DFT results

r2SCAN+U+V gives potassium trichloronickelate(II) in Pnma, #62 (element: Ni) an average linear-response Hubbard U (r2SCAN) of 5.63 eV and a mean extended Hubbard parameter V for metal–ligand pairs (r2SCAN, linear response) of 0.26 eV.
r²SCAN predicts that TiMoGe in Pnma, #62 has a volume of 15.8 A^3/atom.
HSE06 with spin-orbit coupling predicts that CaMgCu2As2 in P21/m has a calculated band-gap energy of 0.24 eV.
r2SCAN+U gives SrNiRuO6 in P312 a magnetic moment per atom of 0.22 μB per atom.